First-principles data

FE-phase ZrO2 (Pca21) with [Sr] = 6.25% of cation sites, compensating [V_O] = 3.12% of O sites and the dopants filling consecutive cation c-planes one by one, fully relaxed Zr30Sr2O62 supercell; LDA (remark: not checked against measurements); lattice constant a 5.213 Å; lattice constant b 5.042 Å; lattice constant c 5.081 Å
wurtzite GaN with Sc on 33.3% of the cation sites, (0001) film at -3% biaxial strain, one quasi-random Ga32Sc16N48 cell, single domain; r²SCAN (remark: the same calculation in r2SCAN+rVV10 missed its lab check); piezoelectric constant d33,f of a clamped film (along its normal) 2.36 pm/V
H interstitial in amorphous Ga-Zn-O (Ga:Zn = 2:1), realization no. 6 of the 168-atom cell, electron chemical potential at the CBM, atomic reference ½H2; HSE06 (remark: a learned potential made the glass; not checked against measurements); formation energy at the most stable site (charge +1) -0.23 eV; formation energy at the most stable site (charge -1, counting only the hydride at -1) 0.45 eV
a single F adatom on Ir(111); r²SCAN+rVV10 (remark: this method missed its lab check on barriers); hopping diffusion barrier in the easiest direction 0.269 eV
SiCl2(OSiH3) + Cl channel of gas-phase SiCl3(OSiH3) dissociation; ωB97M-V//ωB97X-D3(BJ) (remark: not checked against measurements); bond dissociation energy at 0 K 4.89 eV
Si(100)-(2×1), with one NH2 and one H on each dimer, and every NH2 on the same side of the row, gain peak (mostly the symmetric N-H stretch of NH2 bonded to Si) in the infrared difference spectrum (after less before, reacting groups only, field normal to the surface, 20 cm-1 line width) of the step N-H* + MoO2Cl2 → N-MoO2Cl* + HCl, 1.2 nm² cell; r²SCAN+rVV10 (remark: not checked against measurements; this method's intensities are noisy on Si and Ge, and weak ones by twofold or more; the product may have lower forms); infrared intensity gained (per cell, as that of one line of the same height) 2.3 km/mol
gaseous B(O)H⁺, doublet, cation of: hydridooxoboron; ωB97X-D3(BJ); B-O distance 1.304 Å; B-H distance 1.179 Å; H-B-O angle 180 degrees
Ge (space group Fd-3m), slip by 1/6[11-2] on (111), in the glide set, beside an intrinsic fault, as in twinning; LDA on r²SCAN geometries (remark: not checked against measurements); unstable stacking fault energy (relaxed only along the normal, relative to the perfect crystal) 1569 mJ/m²; fault energy after the whole slip (relaxed only along the normal, relative to the perfect crystal) 65.0 mJ/m²